Calculations on the reaction Ru(dmbd)(CO)3* → Ru(dmbd)(CO)2* + CO* on Ru(10-15) (dmbd: 2,3-dimethylbutadiene) with rev-vdW-DF2 (remark: an earlier saddle may be higher; it probably has a faster way to split) yield a r(Ru···O) of the scissile bond in the transition structure of 2.57 Å, an imaginary frequency of the transition state (magnitude, rigid slab) of 57 cm^-1 and a zero-point energy correction to the forward activation energy of -0.05 eV.